Q: What does LDA give for the (101) facet of NbPd (space group P4/mmm) (13.8 Å thick film) (remark: doubtful: it includes the strain energy of another functional's geometry)?
A: The surface energy σ is 2.38 J/m2.

Q: What does HSE06 give for the (110) surface of RuRhPt2Al4 (space group P4mm) (4.3 Å film) (remark: doubtful: it includes the strain energy of another functional's geometry)?
A: The surface energy σ is 1.86 J/m2.